Formula & Space group & Case & Functional & Remark & Result \\
\hline
bare, unpassivated (110) RuAl & - & F atom (in FS; bonded to S) of reacted SF4 (split into FS (on Ru), F (on Al) and 2 × F (on Al and Ru)), adsorbed at a surface density of 1.00 × 10¹⁴ per cm² & r²SCAN on r²SCAN+rVV10 geometries & other products may be lower & Bader charge of F (ground state) -0.63 e; Bader charge of F (with the core hole, counting its charge) 0.00 e; adsorbate's gain of Bader electrons with the core hole (which overstates the charge transfer) 0.86 \\
bare Pnma-NiSi(010) (shortest cell edge along b) & - & F atom (bonded to C; one of 3 alike) of intact adsorbed CF3COOH, adsorbed at a surface density of 0.89 × 10¹⁴ per cm² & r²SCAN on r²SCAN+rVV10 geometries & the thin slab distorts; the surface is metastable, as it has a lower form; at best metastable, as a reacted form is lower & Bader charge of F (ground state) -0.67 e; Bader charge of F (with the core hole, counting its charge) 0.05 e; adsorbate's gain of Bader electrons with the core hole (which overstates the charge transfer) 0.30; range of the initial-state F 1s shifts over the like atoms (highest less lowest) 0.07 eV \\
a-SiO$_{2}$ functionalized with OH at 4.1 groups/nm² & - & F atom (bonded to Ta; F-Ta 1.87 Å; one of 4 alike) of intact adsorbed TaF5, adsorbed at a surface density of 0.69 × 10¹⁴ per cm² & r²SCAN on r²SCAN+rVV10 geometries & one small patch, and a learned potential made the glass; the surface is metastable, as it has a lower form & Bader charge of F (ground state) -0.63 e; Bader charge of F (with the core hole, counting its charge) 0.07 e; adsorbate's gain of Bader electrons with the core hole (which overstates the charge transfer) 0.09; range of the initial-state F 1s shifts over the like atoms (highest less lowest) 0.24 eV \\
hydroxylated monoclinic HfO2(-111), with 2.3 terminal OH and 2.3 bridging OH per nm² & - & F atom (in F5W; bonded to W, and to Hf of the surface; F-W 2.11 Å, F-surface Hf 2.09 Å) of the adsorbed product of the step O-H* + WF6 → O-WF5* + HF, coverage 0.76 per nm² & r²SCAN on r²SCAN+rVV10 geometries & the product may have lower forms & Bader charge of F (ground state) -0.72 e; Bader charge of F (with the core hole, counting its charge) -0.02 e; adsorbate's gain of Bader electrons with the core hole (which overstates the charge transfer) 0.23 \\
ZnGaInO$_{4}$ & P2/m & Al incorporated on the Ga sublattice paired with F incorporated on the O sublattice, Ga and Zn ordered in rows, charge +1, on the O site with 1 Ga at 1.94 Å and 3 In at 2.21 to 2.23 Å, atom: F with 1 Al at 2.04 Å and 3 In at 2.39 to 2.43 Å, part of the defect & r2SCAN & - & Bader charge of F (ground state) -0.86 e \\
a-Al$_{2}$O$_{3}$ functionalized with OH at 7.2 groups/nm² & - & F atom (bonded to Al of the surface) of reacted HF (split into F (on Al) and H (on O)), adsorbed at a surface density of 0.90 × 10¹⁴ per cm² & r²SCAN on r²SCAN+rVV10 geometries & one small patch, and a learned potential made the glass; the surface is metastable, as it has a lower form; other products may be lower & Bader charge of F (ground state) -0.87 e; Bader charge of F (with the core hole, counting its charge) 0.00 e; adsorbate's gain of Bader electrons with the core hole (which overstates the charge transfer) 0.14 \\
Ru(0001) (clean surface) & - & F atom (bonded to W; F-W 1.88 Å) of intact adsorbed WF6, adsorbed at a surface density of 0.99 × 10¹⁴ per cm² & r²SCAN on r²SCAN+rVV10 geometries & - & Bader charge of F (ground state) -0.58 e; Bader charge of F (with the core hole, counting its charge) 0.03 e; adsorbate's gain of Bader electrons with the core hole (which overstates the charge transfer) 0.84 \\
bare Ir(111) & - & F atom (bonded to Ir of the surface; one of 2 alike) of reacted NF3 (split into FN (on Ir) and 2 × F (on Ir)), coverage 0.98 per nm² & r²SCAN on r²SCAN+rVV10 geometries & other products may be lower & Bader charge of F (ground state) -0.57 e; Bader charge of F (with the core hole, counting its charge) 0.01 e; adsorbate's gain of Bader electrons with the core hole (which overstates the charge transfer) 0.52 \\